Simulation summary

orthorhombic CsNaP2Pd (Cmcm) | TASK | calculated difference between the minimum direct gap and the fundamental gap with the TASK functional: 0.13 eV
trigonal In2Mg2S4Se (P-3m1) | TASK | calculated difference between the minimum direct gap and the fundamental gap with the TASK functional: 0.00 eV
rhombohedral As4Ga4SZn (R3m) | TASK | calculated difference between the minimum direct gap and the fundamental gap with the TASK functional: 0.00 eV
trigonal Ge3In2S2Si (P3m1) | TASK | calculated difference between the minimum direct gap and the fundamental gap with the TASK functional: 0.00 eV
Zn8(NH2)8ClF7 (P1) | TASK | calculated difference between the minimum direct gap and the fundamental gap with the TASK functional: 0.00 eV
trigonal Li2S2Zn (P3m1) | TASK | calculated difference between the minimum direct gap and the fundamental gap with the TASK functional: 0.00 eV
orthorhombic NaO4ScTi (Pnma) | TASK | calculated difference between the minimum direct gap and the fundamental gap with the TASK functional: 0.00 eV
InO(NO3) (I-4) | TASK | calculated difference between the minimum direct gap and the fundamental gap with the TASK functional: 0.06 eV